Sc6Ge2PS3 (space group P-1), Se substituting for S (site 1 of 2), 1 in 9
functional: DFT-r2SCAN
energy of substitution: 0.5 eV

Ge2Bi2Te5 (space group R3m), Cd substituting for Bi (site 2 of 2), 1 in 8
functional: DFT (LDA)
energy of substitution: -0.2 eV

beta-gallium monosulfide, substitutional Fe on the Ga site (Fe$_\text{Ga}$), 1 in every 16 substituted
functional: DFT-HSE06
remark: doubtful: it includes the strain energy of another functional's geometry
energy of substitution: 1.3 eV

Sr$_2$CoO$_2$Br$_2$ (space group I4/mmm), substitutional P on the O site (P$_\text{O}$), 1 in every 10 substituted
functional: r²SCAN+D3(BJ)
remark: doubtful: two programs disagree under rVV10
energy of substitution: 5.1 eV

NbMo3Se6Te2 (space group P3m1), I substituting for Te (site 1 of 2), 1 in 8
functional: r²SCAN+rVV10
energy of substitution: 0.8 eV

stannite-type Cu$_2$ZnGeTe$_4$, substitutional As on the Cu site (As$_\text{Cu}$), 1 in every 8 substituted
functional: DFT-r2SCAN
remark: doubtful
energy of substitution: 2.4 eV

Zn$_2$AlNO$_2$ (space group Cmc2$_1$), substitutional Cu on the Zn site (Cu$_\text{Zn}$), 1 in every 12 substituted
functional: DFT-r2SCAN
energy of substitution: 2.3 eV

Zr$_4$Co$_7$Ge$_6$ (space group Im$\bar{3}$m), substitutional Ca on the Zr site (Ca$_\text{Zr}$), 1 in every 8 substituted
functional: PET-OMAD-S (machine-learned potential)
energy of substitution: 1.4 eV

Ba2MgAu (space group R3m), Zn substituting for Mg, 1 in 7
functional: DFT-HSE06
energy of substitution: -0.2 eV

ScNi$_9$Ge$_2$ (space group P4/mmm), substitutional Si on the Ge site (Si$_\text{Ge}$), 1 in every 8 substituted
functional: DFT-HSE06
energy of substitution: -0.6 eV

HfNb$_2$Ti$_3$C$_6$ (space group C2/m), substitutional B on the C site (B$_\text{C}$) (site 2 of 2), 1 in every 18 substituted
functional: DFT-r2SCAN
energy of substitution: 0.7 eV

tetragonal lanthanum orthovanadate (space group I4$_1$/amd), substitutional Pd on the vanadium site (Pd$_\text{V}$), 1 in every 6 substituted
functional: mBEEF
remark: doubtful: it includes the strain energy of another functional's geometry
energy of substitution: 10.5 eV

La2Pd3ZnSn4 (space group C222), Ag substituting for Pd (5-fold site), 1 in 9
functional: DFT-HSE06
energy of substitution: 1.5 eV

In$_3$Ga$_4$P$_3$As$_4$ (space group Cm), substitutional Se on the P site (Se$_\text{P}$) (site 2 of 3), 1 in every 9 substituted
functional: PET-OMat-S+D3(BJ) (machine-learned potential)
energy of substitution: -0.2 eV

sudovikovite (platinum(IV) selenide), substitutional Sb on the Pt site (Sb$_\text{Pt}$), 1 in every 9 substituted
functional: r²SCAN+D3(BJ)
energy of substitution: 0.9 eV

ScCoSn$_4$ (space group Fmmm), substitutional Fe on the Co site (Fe$_\text{Co}$), 1 in every 4 substituted
functional: r²SCAN+rVV10
remark: doubtful: the cells may be in different spin or electronic states, so their differences needn't come from the stated change
energy of substitution: 0.3 eV